Calculated properties

r2SCAN gives the (10-1) surface plane of strontium tantalum fluoride SrTaF7 [P2_1/m, no. 11] (terminated by F over 2 F) a filled surface states above valence top of 0.43 eV and a tensile surface stress averaged over directions of 0.5 N/m. r2SCAN gives the Sr2Mg(BO3)2 (20-1) surface [C2/m, no. 12] (terminated by O (out of BO) over B (out of BO) and Sr) a filled surface states above valence top of 1.15 eV, an empty surface states below conduction bottom of 0.64 eV and a tensile surface stress averaged over directions of -0.9 N/m. r2SCAN gives the (100) surface of BaY2CuO5 [Pnma] (ending in YO2 over BaO) a filled surface states above valence top of 0.46 eV and a tensile surface stress averaged over directions of 0.0 N/m. r2SCAN+rVV10 gives the C10H9AgF3N3O3S (1-12) surface [P-1, no. 2] (terminated by 2 F over H (out of 4 H), H, C (out of CONH), C (out of C4ON), CF, ON (out of CONS), half a plane of C4H6, CS (out of CONS), C, C3ON (out of C4ON), ONH (out of CONH), Ag, 3 H (out of 4 H) and 2 F) a filled surface states above valence top of 0.10 eV and a tensile surface stress averaged over directions of 0.1 N/m. r2SCAN predicts that the delafossite YbAgO2 (01-15) surface (terminated by half a plane of Ag over O) has a filled surface states above valence top of 0.14 eV and a tensile surface stress averaged over directions of 0.6 N/m. r2SCAN gives the BaSr2AlO4F (101) surface [I4/mcm, no. 140] (terminated by half a plane of O2F over Sr, O, BaAl, O, Sr, O2F and Sr) a filled surface states above valence top of 0.25 eV, an empty surface states below conduction bottom of 1.56 eV and a tensile surface stress averaged over directions of 0.5 N/m. r2SCAN+rVV10 gives the RhTe6Br3 (02-21) surface [R-3c, no. 167] (terminated by 2 Te over Te) a filled surface states above valence top of 0.46 eV and a tensile surface stress averaged over directions of 0.3 N/m. r2SCAN predicts that the (010) surface of Na3Ca2BiO6 [Fddd] (ending in O over Na3Ca2BiO4) has a filled surface states above valence top of 0.69 eV, an empty surface states below conduction bottom of 0.31 eV and a tensile surface stress averaged over directions of 1.2 N/m. r2SCAN+rVV10 gives the (100) surface plane of cesium silver chloride Cs2AgCl3 [Pnma, no. 62] (terminated by Cs over Cl) a filled surface states above valence top of 0.19 eV and a tensile surface stress averaged over directions of 0.1 N/m. r2SCAN+rVV10 predicts that the (01-1) surface of C18H36La2O18S6 [P-1] (ending in H (out of CH2) over H (out of H2S), half a plane of H, HS (out of H2S), O, CH (out of CH2) and CO) has a filled surface states above valence top of 0.11 eV and a tensile surface stress averaged over directions of 0.2 N/m. r2SCAN predicts that the aragonite-type neodymium orthoborate (101) surface (terminated by 2 O over Nd) (remark: 4f levels left out) has a filled surface states above valence top of 0.29 eV, an empty surface states below conduction bottom of 0.27 eV and a tensile surface stress averaged over directions of 0.2 N/m. r2SCAN+U gives the (101) surface plane of strontium iron oxide Sr3Fe2O5 [Immm, no. 71] (terminated by half a plane of O over FeO, O and Sr) a filled surface states above valence top of 0.37 eV and a tensile surface stress averaged over directions of -0.1 N/m. r2SCAN gives the SrTe3O8 (110) surface [P4_2/m, no. 84] (terminated by half a plane of Sr over O) a filled surface states above valence top of 0.12 eV, an empty surface states below conduction bottom of 0.15 eV and a tensile surface stress averaged over directions of 0.3 N/m. r2SCAN gives the YAg3P2S8 (001) surface [C2/c, no. 15] (terminated by S over 2 S, P and S) a filled surface states above valence top of 0.27 eV and a tensile surface stress averaged over directions of 0.1 N/m. r2SCAN gives the (01-1) surface plane of gadolinium copper oxide Gd3CuO6 [P-1, no. 2] (terminated by half a plane of CuO2 over GdO) a filled surface states above valence top of 0.18 eV and a tensile surface stress averaged over directions of -0.3 N/m. r2SCAN+U predicts that the samarium cobalt oxide perovskite (100) surface (terminated by 2 O over Sm) (remark: 4f levels left out) has a filled surface states above valence top of 0.49 eV and a tensile surface stress averaged over directions of 0.4 N/m. r2SCAN gives the (110) surface of NbBO4 [I41/amd] (ending in 2 O over NbB) a filled surface states above valence top of 0.10 eV and a tensile surface stress averaged over directions of 3.5 N/m. r2SCAN predicts that the Al2GeO5 (110) surface [Cmcm, no. 63] (terminated by 2 O over O) has a filled surface states above valence top of 0.28 eV, an empty surface states below conduction bottom of 0.33 eV and a tensile surface stress averaged over directions of 2.1 N/m. r2SCAN gives the (001) surface plane of Han blue (BaCuSi4O10) [P4/ncc, no. 130] (terminated by half a plane of Ba over CuO4) a filled surface states above valence top of 0.12 eV, an empty surface states below conduction bottom of 0.19 eV and a tensile surface stress averaged over directions of -0.6 N/m. r2SCAN gives the (10-10) surface plane of barium scandium tungsten oxide Ba3Sc2WO9 [P-3m1, no. 164] (terminated by half a plane of O over BaSc) a filled surface states above valence top of 0.16 eV and a tensile surface stress averaged over directions of 0.8 N/m. r2SCAN+U predicts that the (001) surface of BaCr2(P2O7)2 [P-1] (ending in O over PO) has a filled surface states above valence top of 0.41 eV, an empty surface states below conduction bottom of 1.06 eV and a tensile surface stress averaged over directions of 0.9 N/m. r2SCAN predicts that the (110) surface of NaMoSbO5 [P21/c] (ending in Na over O) has a filled surface states above valence top of 0.29 eV and a tensile surface stress averaged over directions of 0.0 N/m. r2SCAN gives the La4As2O3S6 (110) surface [Iba2, no. 45] (terminated by S over As, S and La) a filled surface states above valence top of 0.15 eV and a tensile surface stress averaged over directions of 0.1 N/m. r2SCAN predicts that the Sr2NdCu2NbO8 (116) surface [I4/mcm, no. 140] (terminated by half a plane of O over 2 O) (remark: 4f levels left out) has a filled surface states above valence top of 0.23 eV, an empty surface states below conduction bottom of 0.10 eV and a tensile surface stress averaged over directions of 0.9 N/m.